We ran OFR2 on the (110) surface of Y5Ru4Ni in P4/mmm (7.1 Å film) and found that its workfunction is 3.78 eV.
When the (100) facet of As2BaPt2 in I4/mmm (film thickness 6.7 Å) is calculated with r²SCAN+SOC, the workfunction is 3.84 eV.
We ran optB88-vdW on a sheet of WReSeS3 (remark: doubtful) and found that its workfunction is 4.35 eV.
When the (100) facet of AsHgSbSn3 in P2_1/m (film thickness 8.7 Å) is calculated with PBEsol+D3(BJ), the workfunction is 4.18 eV.